Simulation summary

Within HSE06, C on O's site next to Sr on Zr's site in monoclinic ZrO2 in P21/c (charge -1, spin 1/2, on the O site with 3 Zr at a mean 2.09 Å, about C1 symmetry, nucleus: O with 4 Zr at 2.13 to 2.27 Å, 2.71 Å from the atom with the most spin) is found to have a net p spin on the atom (in its PAW sphere) of 0.008 electrons.

Within HSE06, a pair made of a Mg dopant on an Al site and a Mg dopant on an Al site (MgAl–MgAl) in alpha-aluminum oxide in R-3c, no. 167 (charge -1, spin 1/2, about C1 symmetry, nucleus: O with 3 Al at 1.84 to 1.92 Å and 1 Mg at 2.13 Å, 2.55 Å from the atom with the most spin) is found to have a net p spin on the atom (in its PAW sphere) of 0.044 electrons.

Mg on Hf's site next to N on O's site in HfO2 in Pca21 (charge +2, spin 1/2, on the O site with 3 Hf at a mean 2.10 Å, about C1 symmetry, nucleus: N with 2 O at 1.34 to 1.36 Å, 1 Mg at 2.29 Å and 1 Hf at 2.31 Å, part of the defect and with the most spin) was studied in HSE06 (remark: the electron may be partly the host's own), where its net p spin on the atom (in its PAW sphere) equals 0.432 electrons.

Within HSE06, B on Si's site next to S on O's site in α-quartz SiO2 in P3221 (charge 0, spin 1/2, about C1 symmetry, nucleus: O with 2 Si at 1.61 to 1.62 Å, 2.93 Å from the atom with the most spin) is found to have a net p spin on the atom (in its PAW sphere) of 0.021 electrons.

A Cr dopant on a Hf site (CrHf) in HZO (HfZrO4) in Pc, no. 7 (polar orthorhombic phase, Hf and Zr in alternate (001) planes, charge 0, spin 1, about C1 symmetry, nucleus: O with 1 Cr at 1.87 Å and 2 Zr at 2.08 to 2.21 Å, 1.87 Å from the atom with the most spin) was studied in HSE06, where its net p spin on the atom (in its PAW sphere) equals -0.023 electrons.

A pair made of a Be dopant on a Ga site and a Mg dopant on a Ga site (BeGa–MgGa) in gallium(III) nitride (GaN) (charge -1, spin 1/2, about C1 symmetry, nucleus: N with 1 Be at 1.83 Å, 2 Ga at 1.96 to 1.97 Å and 1 Mg at 2.21 Å, with the most spin) was studied in HSE06, where its net p spin on the atom (in its PAW sphere) equals 0.456 electrons.